Simulation summary

| Formula | Symmetry | Case | experiment | Method | Remark | Surface energy [J/m²] |
|---|---|---|---|---|---|---|
| Mo | - | (111) face, 9.9 Å film | Mo (Im-3m): mean surface energy 1.96 J/m² (at melting point) | PBEsol | - | 3.3 |
| HfZrN2 | P4/mmm | (110) surface, 4.5 Å film | - | optB88-vdW | doubtful: it includes the strain energy of another functional's geometry | 1.8 |
| GeSnSTe | R3m, rhombohedral | (11-20) face, 6.3 Å film | - | LDA | doubtful: it includes the strain energy of another functional's geometry | 0.5 |
| Sr2TiSnO6 | I4/m, tetragonal | (100) face, 11.3 Å film | - | WC | doubtful: it includes the strain energy of another functional's geometry | 1.2 |